Calculated properties

Crystal & Space group & System & Functional & Remark & Result \\
\hline
Si$_2$N$_2$O (amorphous) & - & reaction Si-O + CH3OH → Si-OCH3 + H-O of one molecule with one Si-O bond, at one 1.63 Å bond selected for low transition-state and product energies, attacked Si coordinated by 3 O and 1 N, leaving O by 2 Si, Si–O–Si angle 120° & PBE0-D3(BJ) on r2SCAN+rVV10 geometries & barely checked against measurements; a learned potential made the glass; probably about 0.2 eV too low, to judge by coupled cluster on molecules; the attacked bond doesn't fully break & transition-state energy (relative to the free gas and the empty glass) 0.30 eV; activation barrier (from the molecule's lowest state beside the bond) 0.95 eV \\
α-quartz SiO2 & P3221 & Ge on Si's site next to Sn on Si's site, net spin 0 μB at charge 0 and 1 μB at charge -1 & HISS + one-dimensional multiphonon theory with HSE06 coupling & the same atoms are lower as another defect; one vibration describes it poorly; near or past the s-wave limit, so it only shows fast capture; such values missed their lab check badly, and real capture can be far faster & direct multiphonon capture cross-section at 300 K (electron capture at charge 0) 3.6e-13 cm² \\
reaction Hf(CH3O)(MeCp)2(CH3)(NH)* + H* → Hf(CH3O)(MeCp)2(NH)* + CH4* on Hf/N-terminated HfN(100) & - & - & optB88-vdW//rev-vdW-DF2 & the same calculation in rev-vdW-DF2 missed its lab check; a much lower path may exist & activation barrier from the separately adsorbed reactants 2.43 eV \\
short-circuited metal-insulator-metal stack (metal: Pt(111), insulator: wurtzite Al$_{0.67}$Sc$_{0.33}$N(0001)) & - & 8 cation planes thick, ordered alloy with zigzag chains of the rarer cation, fcc Pt strained to fit the film, abrupt single-domain model, polarized from bottom to top, with one added N atom in the top electrode, one per 55 Å², neutral cell & r2SCAN+rVV10 & not checked against measurements & distance from the added N to the nearest Pt (after relaxation) 1.95 Å \\
ordered Hf$_{0.5}$Zr$_{0.5}$O$_2$ & Pc & nearest-neighbor $\mathrm{La_{Hf}}$–$\mathrm{N_{O}}$ pair, polar orthorhombic phase, alternating Hf/Zr (001) layers, charge state +2, O site coordinated by 2 Hf (2.12–2.24 Å) and 2 Zr (2.15–2.26 Å) & r²SCAN & such values missed their lab check & initial-state O 1s binding-energy shift from the perfect crystal (one atom 2.3 Å from the defect's centre) 0.32 eV; initial-state O 1s binding-energy shift from the perfect crystal (one atom 2.4 Å from the defect's centre, the lower in value of 2 sorts there) -0.05 eV; initial-state O 1s binding-energy shift from the perfect crystal (one atom 2.4 Å from the defect's centre, the higher in value of 2 sorts there) 2.46 eV; initial-state O 1s binding-energy shift from the perfect crystal (one atom 2.6 Å from the defect's centre) 2.41 eV; initial-state O 1s binding-energy shift from the perfect crystal (one atom 2.8 Å from the defect's centre) 0.46 eV; initial-state O 1s binding-energy shift from the perfect crystal (one atom 2.9 Å from the defect's centre) 0.04 eV \\
monoclinic HfO2 & P21/c & Ba on Hf's site next to a vacancy of O, on the O site with 3 Hf neighbours at a mean 2.08 Å, net spin 1 μB at charge -1 and 0 μB at charge -2 & r²SCAN & this method missed its lab check & transition level above valence band (-1/-2) 4.43 eV; transition level below conduction band (-1/-2) 0.16 eV \\
zinc-blende GaP & F-43m & $\mathrm{Ru_{Ga}}$, charge -1, spin 1, about C3v symmetry, nucleus: Ga with 4 P at 2.34 to 2.37 Å, 3.85 Å from the atom with the most spin, mean of 6 alike & PBEsol on HSE06 geometries & the ground state is unsure; the isotropic part lacks core polarization & isotropic ⁶⁹Ga hyperfine coupling a 74.4 MHz; axial ⁶⁹Ga hyperfine coupling b (A∥ = a + 2b) 2.43 MHz \\
reaction cyclo[C(CHC)CCCHCH]* → cyclo[CCCCHCH]* + CHC* on Ru(10-15) precovered with 8.9 O per nm² & - & periodic surface cell of 1.35 square nanometres & harmonic transition-state theory on RPBE//rev-vdW-DF2 & the layer rearranges into a higher form than its reference, and a lower one may exist; the search may have missed a lower arrangement of the layer & log10 of the forward rate constant in s⁻¹ (200 °C) -1.7; log10 of the forward rate constant in s⁻¹ (300 °C) 0.9; log10 of the forward rate constant in s⁻¹ (400 °C) 2.8; log10 of the backward rate constant in s⁻¹ (300 °C, per site at unit coverages) 4.6 \\
Ru(CO)4 adsorbed on Ru/Si-terminated CsCl-type RuSi(110) precovered with 4.1 I per nm² & - & 0.97 nm² cell & rev-vdW-DF2 & - & net Bader charge on the adsorbate -0.47 e; work function change on adsorption 0.73 eV; highest harmonic wavenumber of the adsorbate 2015 cm-1 \\
Pd_2 on clean GaAs(110) & - & lowest-energy geometry found, no chemical reaction with the support & r2SCAN+rVV10 & this method missed its lab check; an atom lies within the surface; this method wrongly makes the bulk metal magnetic & energy per atom relative to the bulk metal 0.62 eV \\
(Si2O)≡Si• + Br near the interface of HfO$_2$/SiO$_2$ on Si(001) & - & depth 0.5 Å in the Si, lower (001) face against SiO$_2$, interface 4 & HISS & one site in one model; the site was built around H, so may be tight; a lower structure may be missing; its depth differs with its charge; not checked against measurements & passivation reaction energy (negative if exothermic) exchanging atoms with Br2 molecules (Fermi level at mid-gap of Si) -2.67 eV; passivation reaction energy (negative if exothermic) from HBr, releasing 1/2 H2 (Fermi level at mid-gap of Si) -2.10 eV \\
gaseous Bi(NH2)3 & - & name: triamidobismuth & binary-encounter-Bethe (BEB) theory on G0W0 levels//ωB97X-D3(BJ) & not checked against measurements & electron-impact ionization rate coefficient (Maxwellian electrons, kT = 2 eV) 6.1e-16 m³/s; electron-impact ionization rate coefficient (Maxwellian electrons, kT = 3 eV) 4.2e-15 m³/s; electron-impact ionization rate coefficient (Maxwellian electrons, kT = 5 eV) 2.3e-14 m³/s; electron-impact ionization rate coefficient (Maxwellian electrons, kT = 10 eV) 1.1e-13 m³/s \\
free-standing α-Al$_2$O$_3$(01-12) thin film (corundum, R-3c, 8 cation layers) & - & 1 oxygen per 24 Å² of each face exchanged for 2 chlorine apiece, indices for lattice parameters 4.8, 4.8 and 13.0 Å & r2SCAN+rVV10 & not checked against measurements; the k-mesh can miss a band edge & ionisation energy (mean of both faces) 8.02 eV; electron affinity (mean of both faces) 2.80 eV; calculated band gap (counting any surface states) 5.2 eV \\
the gas-phase dissociative electron attachment e⁻ + Cu(nacnac)(N2) → Cu(N2) + nacnac⁻ & - & nacnac: N,N'-dimethyl-2,4-pentanediiminato & r2SCAN-D4//ωB97X-D3(BJ) & not checked against measurements; a ligand is only loosely held, with no true bond & thermochemical threshold energy at 0 K 2.93 eV \\
breakdown of (CH3)2NNH2 already adsorbed on platinum (111) into N(CH3)2* and NH2* & - & - & RPBE//rev-vdW-DF2 & not checked against measurements & reaction energy (each species adsorbed separately) 0.02 eV \\
Mo_Ta defect at a depth of 0.9 Å in N-terminated ε-TaN(10-11) & - & - & BEEF-vdW on rescaled rev-vdW-DF2 geometries & the same calculation in rev-vdW-DF2 missed its lab check on pure metals & substitution energy (Mo taken from solid Mo, Ta returned to solid Ta) 1.20 eV; segregation energy (from the like site 3.3 Å deep, negative if this site is favored) -0.03 eV \\
clean NiAl(110) & - & ordered monolayer of the carboxylic acid C12H25NO2 (R-COOH → RCOO* + ½ H2, R = 11-aminoundecyl), molecules packed at 3.46 per nm², 2 to a cell & r2SCAN+rVV10 on rev-vdW-DF2 geometries & not checked against measurements & reaction energy per molecule (from the uncoated surface and the gas, negative if favourable) -2.37 eV; work function of the uncoated surface 4.86 eV \\
Co-doped Σ5 (001) twist grain boundary of fcc Cu & - & substitutional at Cu site, 1.56 solute atoms/nm² & r2SCAN + Landauer transport & this method missed its lab check on pure metals' clean boundaries; the functionals differ widely on the added resistance; what a magnetic solute adds depends strongly on the functional; may not be converged & specific resistance added to the clean boundary's 0.009 fΩ m²; specific resistance 0.167 fΩ m²; mean electron reflection probability 15.6 %; Landauer conductance per area 0.9337 ×10¹⁵ S/m² \\
amorphous InGaZnO4 with 6.9 OH per nm² & - & surface O atom (bonded to H and In, and to Hf of the adsorbate; 0.2 Å above the adsorbate-free surface's top heavy atom) beside the adsorbed product of the step O-HfCl3* + H2O → O-HfCl2(OH)* + HCl (earlier: HfCl4 binds at O-H and loses Cl as HCl), coverage 0.86 per nm² & r2SCAN+rVV10 & one small patch, and a learned potential made the glass; the surface is metastable, as it has a lower form; the product may have lower forms & bond length O-H 0.96 Å; bond length O-In 2.11 Å; bond length O-Hf (to the adsorbate) 2.16 Å \\
pristine C54 TiSi$_2$(001) & - & C atom (bonded to 3 H and N; one of 8 alike) of intact adsorbed Hf(NMe2)4, coverage 0.64 × 10¹⁴ cm⁻² & RPBE ΔSCF on r2SCAN+rVV10 geometries & not checked against measurements; the thin slab distorts; the surface is metastable, as it has a lower form & core-level C 1s binding-energy shift (relative to C bonded to 3 H and N in gaseous Hf(NMe2)4, a mean over 8 such atoms, after adding the adsorbate-free surface's work function) -1.66 eV \\
antipolar orthorhombic (Pbca) ZrO2 with Ga on 3.12% of the cation sites and V on 3.12% of the cation sites & - & stress-free, one quasi-random Zr30GaVO64 cell & r2SCAN+rVV10 & - & volume per cation site 33.29 Å³ \\
bare wurtzite ZnO(10-10) & - & reaction BCl3 → BCl2* + Cl* (dissociative adsorption), 1.34 nm² cell & HSE06-D3(BJ)//r2SCAN+rVV10 & not checked against measurements & adsorption energy before reaction (negative if bound) -2.74 eV; reaction energy (from the separated reactants to the product) -3.04 eV \\
the aqueous reaction S(O)2(OH)(OOH) + Si(OH)(GeH3)3 → H2SO4 + Si(OH)(GeH3)2(OGeH3) & - & undissociated molecules at 1 mol/L in pure water, no explicit solvent & PBE0-D3(BJ)/SMD//B3LYP-D4 & checked against only a few measurements & Gibbs energy of reaction at 25 °C -445.3 kJ/mol \\
3C-SiC & F-43m & interstitial Si, net spin 0 μB at charge +4 and 1 μB at charge +3 & HSE & depends on the cell's size; such values missed their lab check & emission width at 0 K (electron capture at charge +4) 0.26 eV; emission width at 0 K (hole capture at charge +3) 0.28 eV \\